DFT results

A sheet of InCrS3 (Cmc21) (1 layer) was studied in MS1, where its ionization energy equals 6.5 eV.
The (101) surface of Rb4SSe (P4/mmm) (13.5 Å film) was studied in PBEsol, where its ionization energy equals 3.0 eV.
The (112̄0) surface of AlHRbSb (R3m) (13.1-Å-thick slab) was studied in TASK, where its ionization energy equals 3.7 eV.
Within MS2, the (1 0 0) surface of PbCd₄Te₅ (lead cadmium telluride) (Imm2) (9.2-Å-thick slab) is found to have an ionization energy of 5.1 eV.
Within PBEsol, a neutral missing chlorine atom (VCl) (next to 3 Cd) in a sheet of MgCd₂Cl₆ (magnesium cadmium chloride) (27 atoms per supercell) (remark: doubtful) is found to have an ionization energy of 5.3 eV.
Within HSE06+D3, a sheet of CdI2 (P-3m1) (1 layer) is found to have an ionization energy of 7.0 eV.
The (1 1 0) surface of Cs₂TiF₆ (cesium titanium fluoride) (Fm3̄m) (12.7-Å-thick slab) was studied in HSE06, where its ionization energy equals 9.7 eV.
Within mBEEF, the (100) surface of CaP3 (C2/m) (7.9 Å film) is found to have an ionization energy of 4.3 eV.
A sheet of ClSbSe (P6₃mc) (1L nanosheet) was studied in GAM (remark: doubtful), where its ionization energy equals 6.6 eV.
The (112̄0) surface of K₂CuCoH₆ (potassium copper cobalt hydride) (P3̄m1) (8.3-Å-thick slab) was studied in HSE06, where its ionization energy equals 4.1 eV.
The (11-20) surface of Mg2Zn3SSe4 (R3m) (8.0 Å film) was studied in HSE06, where its ionization energy equals 6.6 eV.
The (112̄0) surface of CdGaSbSe (R3m) (15.1-Å-thick slab) was studied in r2SCAN, where its ionization energy equals 5.2 eV.